Simulation summary

crystal  system  theory  remark  result
Cu substituting for one Ru atom at a depth of 0.7 Å in Ru(10-10)  -  BEEF-vdW on rescaled rev-vdW-DF2 geometries  the same calculation in rev-vdW-DF2 missed its lab check on pure metals  substitution energy (Cu taken from solid Cu, Ru returned to solid Ru) 0.20 eV; segregation energy (from the like site 4.6 Å deep, negative if this site is favored) -0.62 eV
one F atom replacing one Si atom 5.6 Å under the Si-terminated (021) face of ZrSi2  axes c < a < b  BEEF-vdW on rescaled rev-vdW-DF2 geometries  the same calculation in rev-vdW-DF2 missed its lab check on pure metals  substitution energy (F taken from gaseous HF minus ½ H2, Si returned to solid Si) 1.24 eV
CoAl(110) slab with one C atom substituted at the Co site 4.1 Å below its Al/Co-terminated surface  carbon relaxes away from the ideal site  r²SCAN+rVV10 on rescaled rev-vdW-DF2 geometries  the same calculation in rev-vdW-DF2 missed its lab check on pure metals; the slab may have a lower magnetic state  substitution energy (C taken from gaseous CH4 minus 2 H2, Co returned to ferromagnetic solid Co) 5.77 eV
Ru in place of one Si atom 4.5 Å below the Si-terminated IrSi(011) surface  axes b < a < c  rev-vdW-DF2  this method missed its lab check on pure metals; a whole plane shifted sideways, so it may depend on the slab's size  substitution energy (Ru taken from solid Ru, Si returned to solid Si) 3.11 eV